Crystal; Symmetry; System; Functional; Remark; Result
MoAu₈ intermetallic; I4/mmm; -; MACE-MPA-0 (machine-learned potential); doubtful: it relaxed to a cell whose proportions differ from the given one's by over 8%; "shear modulus (Hill average) 26.17 GPa; Young's modulus (Hill average) 73.82 GPa; elastic constant C11 170.0 GPa; elastic constant C12 112.4 GPa; elastic constant C13 126.7 GPa; elastic constant C33 162.4 GPa"
Hf₄BC₃; Pm3̄m; -; BLYP; -; density of states within about 0.2 eV of the Fermi level 0.277 states/eV per atom
Ga4Al4Te3SeS4; P3m1; -1.5% uniaxial strain along [11-20]; r2SCAN+D3(BJ); -; calculated smallest direct gap 1.139 eV
strontium calcium selenide Sr₂CaSe₃; Cmcm; +1.12% shear strain between [001] and [010]; r2SCAN; doubtful; electron effective mass 0.55 electron masses
MnFePd₃Ni₃ intermetallic; C2/m; -; r2SCAN; -; bulk modulus 184 GPa
scandium aluminum antimonide ScAlSb₂; P6₃mc; -; rev-vdW-DF2; -; density of states within about 0.2 eV of the Fermi level 0.200 states/eV per atom
CoCr2Se4; C2/m; +3% biaxial strain in the (001) plane; MACE-MPA-0 (machine-learned potential); -; "energy relative to the unstrained cell 10.88 meV/atom; mean in-plane stress, positive in tension 2.945 GPa"
Sc2FeVO6; R3; -; r2SCAN; -; volume 10.8 Å³ per atom
HfCdMg₂ intermetallic; P4/mmm; on the lattice of TiCdMg2; r2SCAN; -; "density of states within about 0.2 eV of the Fermi level 0.612 states/eV per atom; mean Fermi velocity 4.815 10⁵ m/s; elastic constant C11 104.2 GPa; elastic constant C12 103.9 GPa; elastic constant C13 67.12 GPa; elastic constant C33 119.1 GPa"
V3PtN; Pm-3m; -; MACE-MPA-0 (machine-learned potential); -; "shear modulus (Hill average) 102.2 GPa; Young's modulus (Hill average) 269.2 GPa; elastic constant C11 406.6 GPa; elastic constant C12 165.0 GPa; elastic constant C44 91.33 GPa; Poisson's ratio (Hill average) 0.317"
LaNi₂AsN; Cmcm; +4.5% shear strain between [001] and [010]; LAK; -; density of states within about 0.2 eV of the Fermi level 0.648 states/eV per atom
C₈H₁₀; Pbca; -4.5% biaxial strain in the (100) plane, other dimensions held; SG4; -; calculated band gap 5.50 eV
La2Ir3GeSi4; P-4m2; at 1.5 GPa; PBEsol; -; density of states within about 0.2 eV of the Fermi level 0.553 states/eV per atom
CoNiAs; P4/nmm; -; HSE06; doubtful: it includes the strain energy of another functional's geometry; energy relative to the P-62m structure -33.50 meV/atom
magnesium vanadium oxide MgVO₃; Cmcm; +2.4% biaxial strain in the (100) plane, other dimensions held; HSE06; -; "hole mass (harmonic mean over directions) 4.995 m_e; largest spin moment on one atom 1.033 μB; energy relative to the unstrained cell 14.27 meV/atom; mean in-plane stress, positive in tension 6.770 GPa"
niobium telluride Nb₂Te₉; C2/c; -; r2SCAN+D3(BJ); -; calculated smallest direct gap 0.523 eV
CaCu₂In intermetallic; R3̄m; -; r2SCAN+D4; -; volume 20.6 Å³ per atom
WNi₅PtCu₅ intermetallic; Cm; at 10 GPa; EAM (force field); -; volume 11.1 Å³ per atom
ScSiSe₃; R3̄; -; HSE06+D3; -; "lattice constant a 6.473 Å; lattice constant c 20.57 Å; density 4.138 g/cm³; mean distance to the nearest neighbour 2.364 Å; shortest distance from Se to its first shell of neighbours 2.279 Å; longest distance from Se to its first shell of neighbours 2.279 Å"
Al₃BAs₃Sb; Amm2; -; OFR2; -; hole mass (harmonic mean over directions) 0.234 m_e
V₂MoSe₄Te₂; P3m1; -; PBEsol+DMFT; -; "largest lasting moment of a d shell in the paramagnet 0.659 μB; largest instantaneous moment of a d shell 1.885 μB; mass enhancement of the quasiparticles 1.626"
zinc scandium tin oxide ZnSc₂SnO₆; R3; -; SevenNet-l3i5 (machine-learned potential); -; volume 12.0 Å³ per atom
YTiTaO6; P-31c; -; PBEsol; -; calculated band gap 3.37 eV
YAu₂InAl intermetallic; P4/nmm; -; SevenNet-l3i5 (machine-learned potential); -; volume 21.5 Å³ per atom